Calculated properties

crystal  symmetry  method  result
Li2LaInO4  I-42m  r²SCAN  mean atomic volume 13 Å³/atom
Y₆CrGe₂S₁₄  P1  r²SCAN  elastic modulus c45 1.1 GPa; elastic modulus c46 3.4 GPa; elastic modulus c56 0.0 GPa
BaEuI₂Br₂  P2/c  r2SCAN+rVV10 shifted to the HSE06 gap  n(589 nm) at 40° from c 1.83; nb(589 nm) 1.85; real part of the refractive index at 589 nm with the electric field 47° off the a axis 1.87
MgAg₂Al  P4/mmm  r²SCAN  ⟨V_Bader⟩(Mg) 5.7 Å^3; ⟨V_Bader⟩(Ag) 24.3 Å^3; ⟨V_Bader⟩(Al) 12.9 Å^3
Ge₂As₂O₇  P-1  r²SCAN  electron density-of-states effective mass 2.4 m0; effective DOS Nc (T = 300 K) 9.3e+19 cm^-3; energy separation between the two lowest conduction bands 0.08 eV; hole eff. mass 37 m0; density of states effective mass of holes 15 m0; effective density of states at the valence band edge at 300 K 1.5e+21 cm^-3
SrRhCu2  Pmmn  r²SCAN  Re(ε) at 633 nm 0.28; imaginary permittivity ε″ at 633 nm 19
MgZrTa  Cmme  r²SCAN  shortest Ta–Ta distance 2.78 Å; minimum Zr–Ta interatomic distance 2.92 Å; shortest Mg–Mg distance 2.99 Å
Zn₃(BO₃)₂  P-1  r²SCAN  bulk modulus B 84 GPa
Ca₃Pd₂Au₂Ge₄  Immm  r²SCAN  interband imaginary permittivity ε″ at 3 eV 7.4; interband imaginary permittivity ε″ at 5 eV 7.4
LaAl(PO₄)₂  P-3  r²SCAN  ⟨V_Bader⟩(La) 18.0 Å^3; ⟨V_Bader⟩(Al) 3.1 Å^3; ⟨V_Bader⟩(P) 2.7 Å^3; ⟨V_Bader⟩(O) 14.1 Å^3
Rb3Ba2RhO6  C2/m  r²SCAN  valence-band hole effective mass at an angle of 8° to the reciprocal axis a* 5.3 m0; b-axis hole effective mass 9.1 m0; effective hole mass along a direction tilted 8° from the c axis 11 m0
Sc₆NiSn₂  P-62m  r²SCAN  mean Bader charge on scandium atoms 1.28 e; mean Bader charge on nickel atoms -3.16 e; mean Bader charge on tin atoms -2.27 e